Computed values

crystal; symmetry; method; remark; formation energy [eV per atom]
MoVSi2; P2/m; PET-OMAD-S (machine-learned potential); -; -0.25
iron digermanide; P42/mnm, No. 136; LDA; doubtful: it includes the strain energy of another functional's geometry; -0.05
TiAl3Co4; Im-3m, No. 229; HSE06; -; -0.41
stannite Cu2ZnGeTe4; -; HSE06; -; -0.31
Ca2O2Br3; C2/m, No. 12; r²SCAN; -; -1.90
RbInI2; C2/c, No. 15; r²SCAN; -; -1.23
ordered Rb0.5K0.5CdAs; P4mm, No. 99; PET-OMAD-S (machine-learned potential); -; -0.41
Ba2CoAuN; P4/mmm, No. 123; r2SCAN+rVV10; -; -0.59
Nb2BP; P63/mmc, No. 194; r2SCAN+SOC; -; -0.94
ordered Cd0.6Hg0.4Te; Imm2, No. 44; PET-OMat-S+D3(BJ) (machine-learned potential); -; -0.24
zinc indate; R3m, No. 160; r2SCAN+D3(BJ); -; -1.72
cerium oxytelluride; P-3m1, No. 164; HSE06; -; -3.35
HInO2; R3m, No. 160; PBEsol; -; -1.48
Sn4AsSbBr2; P2/m, No. 10; r²SCAN; -; -0.28
GaBP2; P3m1, No. 156; WC; doubtful: it includes the strain energy of another functional's geometry; -0.16
TiZn3; P63/mmc, No. 194; HSE06; doubtful: it includes the strain energy of another functional's geometry; -0.16
AgPd5Al4; P4/mmm; r²SCAN; -; -0.79
Ag2HgSiSTe3; Cm, No. 8; PBEsol; -; -0.13
CuMn2InTe4; I-42m, No. 121; PBEsol; -; -0.09
BaPtAs2; P2/m, No. 10; MS2; -; -0.87
BaInBi; P3m1, No. 156; LDA; -; -0.66
Li2CdSiS3Te; Cm; MS1; -; -0.91
Cd6TiO8; Fm-3m, No. 225; PBEsol; -; -1.45
In4Al2NAs5; Pm, No. 6; r²SCAN; -; -0.33
LaAlSeS; Pm; HSE06; -; -1.59
Mg2Y6Ga3Si; I4mm, No. 107; MS-B86bl; -; -0.44
CaLaIrCu; P3m1, No. 156; PBEsol; -; -0.33
Mo2GaC; P-6m2, No. 187; TPSS; -; -0.13
Cu3AgGe2Se2Te4; P1, No. 1; r²SCAN; -; -0.13
RhAg2Ga; P4/mmm, No. 123; SCAN; doubtful: it includes the strain energy of another functional's geometry; -0.14
Ta2Rh2In; I4/mmm, No. 139; HSE06; -; -0.61
AgCu2AsSe4; I-42m, No. 121; HSE06; -; -0.22